Computed values

Compound	Method	Hole eff. mass (directional harmonic avg.) [m_0]
α-sodium cobalt oxide	mBJ	4.029